r²SCAN run on eta-Hf3N2 (R-3m), (01-18) surface finished: surface energy per unit area = 2.22 J m⁻²